Simulation summary

At the r²SCAN+rVV10 level, a shorted capacitor of polar (Pca21) Hf0.5Zr0.5O2 (001) between W(110) electrodes (8 cation planes thick, ordered alloy, bcc W strained to fit the film, abrupt single-domain model, polarization counted from cubic fluorite, with 1/2 O removed and 1/2 F added for each outermost cation at its top interface, polarized toward the top interface) (remark: not checked against measurements) shows an out-of-plane polarization in the film's middle as a share of the bulk's of 105 %.

At the ωB97M-V//ωB97X-D3(BJ) level, the reaction GeH2(GeH3)⁺(g) → GeH(GeH3)⁺(g) + H(g) (remark: not checked against measurements) shows a dissociation energy at 0 K of 3.22 eV.